First-principles data

- In2TlRbI2Cl2 in P2/m: DFT (LDA) (remark: doubtful: it includes the strain energy of another functional's geometry) enthalpy of mixing ΔH_mix from the P2/m end members RbTlIn2I4 and RbTlIn2Cl4 68.73 meV atom⁻¹